r2SCAN+U+rVV10 gives rhombohedral K4VBr6 (No. 167) a Neel temperature of 1.1 K, a mean field temperature of 1.4 K, a Curie Weiss temperature of 0.14 K and a magnon bandwidth of 0.37 meV.

r2SCAN+rVV10 predicts that monoclinic KCrP2Se2S5 (No. 5) has a Neel temperature of 13 K, a mean field temperature of 22 K, a Curie Weiss temperature of -26 K, a magnon bandwidth of 4.9 meV, a fastest magnon speed of 3.0 km/s and a slowest magnon speed of 1.1 km/s.

r2SCAN+U+rVV10 gives monoclinic K2MoBr5Cl (No. 5) a Neel temperature of 13 K, a mean field temperature of 17 K, a Curie Weiss temperature of -20 K, a magnon bandwidth of 4.8 meV, a fastest magnon speed of 3.9 km/s and a slowest magnon speed of 2.3 km/s.

r2SCAN predicts that monoclinic Ag2ZnF6 (No. 14) has a Neel temperature of 84 K, a mean field temperature of 181 K, a Curie Weiss temperature of -160 K, a magnon bandwidth of 94 meV, a fastest magnon speed of 39 km/s and a slowest magnon speed of 7.7 km/s.